TaO(AsO4) in P4/n by r²SCAN → Bader volume averaged over Ta sites 9.1 Å3, Bader volume averaged over As sites 7.2 Å3, Bader volume averaged over O sites 14.1 Å3
Co3OF5 in Amm2, #38 by r²SCAN+U → Bader volume averaged over Co sites 8.8 Å3, Bader volume averaged over O sites 12.9 Å3, Bader volume averaged over F sites 12.4 Å3
La-Ru-Zn compound La5Ru3Zn2 in I213, #199 by r²SCAN → Bader volume averaged over La sites 24.1 Å3, Bader volume averaged over Ru sites 26.7 Å3, Bader volume averaged over Zn sites 19.5 Å3
cesium calcium gallium sulfide CsCaGaS3 in Cmcm, #63 by r²SCAN+rVV10 → Bader volume averaged over Cs sites 37.5 Å3, Bader volume averaged over Ca sites 13.0 Å3, Bader volume averaged over Ga sites 12.8 Å3, Bader volume averaged over S sites 34.2 Å3
Y2RuGe in P21/m by r²SCAN → Bader volume averaged over Y sites 16.8 Å3, Bader volume averaged over Ru sites 28.4 Å3, Bader volume averaged over Ge sites 27.1 Å3
C2H10F7N2Ta in C2/c by r²SCAN+rVV10 → Bader volume averaged over N sites 12.5 Å3, Bader volume averaged over H sites 3.9 Å3, Bader volume averaged over Ta sites 8.4 Å3, Bader volume averaged over C sites 7.7 Å3, Bader volume averaged over F sites 15.7 Å3
C12H12N2O2S2 in P21/c, #14 by r²SCAN+rVV10 → Bader volume averaged over C sites 9.9 Å3, Bader volume averaged over H sites 5.9 Å3, Bader volume averaged over O sites 16.7 Å3, Bader volume averaged over N sites 9.4 Å3, Bader volume averaged over S sites 25.8 Å3
palladium hafnium fluoride PdHfF6 in Fm-3m, #225 by r²SCAN → Bader volume averaged over Pd sites 15.0 Å3, Bader volume averaged over Hf sites 9.8 Å3, Bader volume averaged over F sites 16.4 Å3
Y-Ni-Ga compound YNiGa in Pnma, #62 by r²SCAN → Bader volume averaged over Y sites 15.4 Å3, Bader volume averaged over Ni sites 18.7 Å3, Bader volume averaged over Ga sites 19.4 Å3
CaSn3Te4 in Cmmm by r²SCAN+rVV10 → Bader volume averaged over Ca sites 15.0 Å3, Bader volume averaged over Sn sites 25.8 Å3, Bader volume averaged over Te sites 41.1 Å3
hafnium vanadium gallium carbide Hf2V4Ga3C3 in C2/c, #15 by r²SCAN → Bader volume averaged over Hf sites 13.7 Å3, Bader volume averaged over V sites 9.5 Å3, Bader volume averaged over Ga sites 18.2 Å3, Bader volume averaged over C sites 11.3 Å3
Ca-Mg-Pd-Ga compound Ca2MgPd3Ga4 in P-4m2, #115 by r²SCAN → Bader volume averaged over Ca sites 14.2 Å3, Bader volume averaged over Mg sites 6.8 Å3, Bader volume averaged over Pd sites 25.4 Å3, Bader volume averaged over Ga sites 20.5 Å3
CaCrF6 in R-3 by r²SCAN+U → Bader volume averaged over Ca sites 12.1 Å3, Bader volume averaged over Cr sites 6.3 Å3, Bader volume averaged over F sites 15.8 Å3
La-Rh-Zn compound LaRh2Zn2 in I4/mmm, #139 by r²SCAN → Bader volume averaged over La sites 21.1 Å3, Bader volume averaged over Rh sites 20.7 Å3, Bader volume averaged over Zn sites 14.8 Å3
Nb3CTe3 in P21/m, #11 by r²SCAN → Bader volume averaged over Nb sites 14.3 Å3, Bader volume averaged over C sites 12.4 Å3, Bader volume averaged over Te sites 31.1 Å3
Hf-V-Mo compound Hf3V8Mo in P3m1, #156 by r²SCAN → Bader volume averaged over Hf sites 15.6 Å3, Bader volume averaged over V sites 14.9 Å3, Bader volume averaged over Mo sites 21.0 Å3
CsTc3Se4Br2 in P21/c by r²SCAN+rVV10 → Bader volume averaged over Cs sites 38.4 Å3, Bader volume averaged over Tc sites 13.3 Å3, Bader volume averaged over Se sites 30.0 Å3, Bader volume averaged over Br sites 37.4 Å3
cesium rubidium osmium oxide Cs3Rb2OsO6 in C2/m, #12 by r²SCAN → Bader volume averaged over Cs sites 32.4 Å3, Bader volume averaged over Rb sites 24.5 Å3, Bader volume averaged over Os sites 9.8 Å3, Bader volume averaged over O sites 15.1 Å3
calcium lanthanum silicide CaLa2Si6 in P6/mmm, #191 by r²SCAN → Bader volume averaged over Ca sites 14.2 Å3, Bader volume averaged over La sites 22.5 Å3, Bader volume averaged over Si sites 22.2 Å3
Mn-Co-Zn compound MnCoZn in P3m1, #156 by r²SCAN → Bader volume averaged over Mn sites 12.0 Å3, Bader volume averaged over Co sites 13.3 Å3, Bader volume averaged over Zn sites 12.8 Å3
nickel aluminum iridium oxide NiAlIrO6 in P-31c, #163 by r²SCAN+U → Bader volume averaged over Ni sites 8.6 Å3, Bader volume averaged over Al sites 3.1 Å3, Bader volume averaged over Ir sites 10.1 Å3, Bader volume averaged over O sites 11.2 Å3
thallium tungsten oxide Tl6WO12 in R-3, #148 by r²SCAN → Bader volume averaged over Tl sites 15.8 Å3, Bader volume averaged over W sites 8.7 Å3, Bader volume averaged over O sites 13.0 Å3
YAsO3 in P21/m, #11 by r²SCAN → Bader volume averaged over Y sites 12.7 Å3, Bader volume averaged over As sites 11.7 Å3, Bader volume averaged over O sites 12.8 Å3
zirconium telluride ZrTe4 in P4/mcc, #124 by r²SCAN+rVV10 → Bader volume averaged over Zr sites 14.7 Å3, Bader volume averaged over Te sites 35.6 Å3
Zr2As2SeS in Imm2, #44 by r²SCAN → Bader volume averaged over Zr sites 13.3 Å3, Bader volume averaged over As sites 23.2 Å3, Bader volume averaged over Se sites 24.3 Å3, Bader volume averaged over S sites 22.9 Å3
La3NiPd3 in Imm2 by r²SCAN → Bader volume averaged over La sites 23.1 Å3, Bader volume averaged over Ni sites 18.0 Å3, Bader volume averaged over Pd sites 26.0 Å3
Mg-Ni-Sn compound MgNi3Sn3 in R-3, #148 by r²SCAN → Bader volume averaged over Mg sites 5.9 Å3, Bader volume averaged over Ni sites 17.0 Å3, Bader volume averaged over Sn sites 22.9 Å3
scandium zirconium telluride ScZr4Te8 in R-3m, #166 by r²SCAN+rVV10 → Bader volume averaged over Sc sites 11.8 Å3, Bader volume averaged over Zr sites 15.5 Å3, Bader volume averaged over Te sites 38.3 Å3
lithium neodymium titanium oxide LiNdTiO4 in P4/nmm, #129 by r²SCAN → Bader volume averaged over Li sites 3.1 Å3, Bader volume averaged over Nd sites 15.8 Å3, Bader volume averaged over Ti sites 7.1 Å3, Bader volume averaged over O sites 14.4 Å3
Sc-Ni-Zn compound Sc8Ni2Zn in C2/m, #12 by r²SCAN → Bader volume averaged over Sc sites 17.4 Å3, Bader volume averaged over Ni sites 28.4 Å3, Bader volume averaged over Zn sites 32.8 Å3
copper indium titanium selenide CuInTi4Se8 in R3m, #160 by r²SCAN → Bader volume averaged over Cu sites 15.1 Å3, Bader volume averaged over In sites 20.8 Å3, Bader volume averaged over Ti sites 10.7 Å3, Bader volume averaged over Se sites 29.1 Å3
manganese titanium sulfide Mn2TiS4 in C2/m, #12 by r²SCAN → Bader volume averaged over Mn sites 11.0 Å3, Bader volume averaged over Ti sites 9.1 Å3, Bader volume averaged over S sites 23.7 Å3